Simulation summary

beta-Si3N4 in No. 176, native Si interstitial (Si_{i}), charge -3, spin 1/2, about C3h symmetry, nucleus: N with 3 Si at 1.74 to 1.76 Å, 3.77 Å from the atom with the most spin, mean of 6 alike by r2SCAN on HSE06 geometries (remark: in a test radical the isotropic part was over 25% off the all-electron value) => isotropic ¹⁴N hyperfine coupling a 0.13 MHz, axial ¹⁴N hyperfine coupling b (A∥ = a + 2b) 0.30 MHz
wurtzite AlN in No. 186, Si atom occupying a N lattice site (Si_{N}), charge 0, spin 1/2, about C1 symmetry, nucleus: N with 4 Al at 1.88 to 1.91 Å, 3.13 Å from the atom with the most spin, mean of 2 alike by r2SCAN on HSE06 geometries (remark: in a test radical the isotropic part was over 25% off the all-electron value) => isotropic ¹⁴N hyperfine coupling a 15.6 MHz, axial ¹⁴N hyperfine coupling b (A∥ = a + 2b) 3.91 MHz